Crystal, Symmetry, System, Functional, Defect formation energy [eV]
Mg2SnSiN4, No. 82, "neutral missing Sn atom, 32-atom simulation cell, with respect to the elemental phases", DFT (PBEsol), 7.69